Compound	Method	Remark	Result
Ba0.5Pb0.5Hf0.75Sn0.25O3/PbHfO3 heterojunction, (001) orientation, at the in-plane lattice constant of Ba0.5Pb0.5Hf0.75Sn0.25O3	a dielectric-dependent hybrid + spin-orbit coupling	-	hole barrier from the first layer into the second -0.511 eV; computed first layer's gap 4.521 eV; computed second layer's gap 3.298 eV
P4/nmm BaHI(001) on F-43m BeTe(110)	r2SCAN+rVV10 with HSE06 band edges	-	valence offset (film less substrate) -0.69 eV; conduction offset (film less substrate) 0.42 eV
tetragonal Cu2ZnGeS4(001) on top of cubic YN(100)	r2SCAN+rVV10	-	work of separation 1.06 J/m²; shortest distance across 1.95 Å; interface dipole 1.18 eV
cubic LaPd3(100) on top of scheelite-type HfGeO4(001)	r2SCAN+rVV10	-	shortest distance across 2.41 Å; interface dipole -0.64 eV
Ga2O3(11−20) (corundum type)–Pt(001) interface	r2SCAN+rVV10	-	spacing 1.71 Å
fluorite CaF2(110) on top of rhombohedral BiFeO3(11-20)	r2SCAN+rVV10	-	work of separation 1.12 J/m²; shortest distance across 2.27 Å; interface dipole -0.67 eV
In0.5Al0.25Ga0.25P/GaAs1−xPx (x = 0.125) heterojunction, (110) orientation, at the in-plane lattice constant of GaAs0.875P0.125	HSE06 + spin-orbit coupling	-	electron barrier from the first layer into the second -0.111 eV; hole barrier from the first layer into the second -0.533 eV; computed first layer's gap 2.112 eV; computed second layer's gap 1.467 eV
Gd5Si3/6H-SiC(000-1) contact	r²SCAN	-	interface energy 1.48 J/m²
rock salt-structured ScN(001)–Co(0001) interface	r2SCAN+rVV10 with HSE06 band edges	-	electron barrier -0.14 eV
Ru2P/4H-SiC(0001) contact	r2SCAN with HSE06 band edges	this method failed its lab check	electron barrier 1.35 eV; hole barrier 1.78 eV
body-centered tetragonal In(101)/xenotime TbPO4(100) interface	r2SCAN+rVV10 with HSE06 band edges	this method failed a lab check: a barrier's change between two metals on one substrate; 4f levels left out	electron barrier 3.06 eV; hole barrier 4.85 eV
tetragonal MnAl(001)/monoclinic ScAl3N4(010) [wurtzite (11-20)] interface	r2SCAN+rVV10 with HSE06 band edges	this method failed a lab check: a barrier's change between two metals on one substrate	electron barrier 2.10 eV; hole barrier 2.94 eV